Simulation summary

Q: What does DFT-r2SCAN give for ZnPbAs2 (R3m) (remark: doubtful; metallic, and in good metals electrons carry most of the heat; the lattice part leaves out scattering by electrons, so may be too high)?
A: The lattice thermal conductivity along the c axis at 300 K is 7.310 W/(m K).